{"compound": "PbSnAs2", "space_group": "P-6m2", "method": "PET-MAD-S 1.6 (machine-learned potential)", "elastic tensor component C11 [GPa]": 52.66, "elastic tensor component C12 [GPa]": 71.02, "elastic tensor component C13 [GPa]": 17.96, "elastic tensor component C33 [GPa]": 101.9, "elastic tensor component C44 [GPa]": 18.62}
{"compound": "YPt2AlP", "space_group": "P4/nmm", "method": "PBEsol", "remark": "doubtful: the cell is unstable against strain in DFT", "elastic tensor component C11 [GPa]": 81.16, "elastic tensor component C12 [GPa]": 205.5, "elastic tensor component C13 [GPa]": 138.3, "elastic tensor component C33 [GPa]": 196.7, "elastic tensor component C44 [GPa]": 26.17}
{"compound": "MoPt2Ni2Si4", "space_group": "P3m1", "method": "MACE-MPA-0 (machine-learned potential)", "elastic tensor component C11 [GPa]": 172.3, "elastic tensor component C12 [GPa]": 151.0, "elastic tensor component C13 [GPa]": 127.3, "elastic tensor component C33 [GPa]": 220.5, "elastic tensor component C44 [GPa]": -13.10}
{"compound": "AuAgIn", "space_group": "F-43m", "method": "PET-OMAD-S (machine-learned potential)", "elastic tensor component C11 [GPa]": 76.19, "elastic tensor component C12 [GPa]": 83.40, "elastic tensor component C44 [GPa]": -4.53}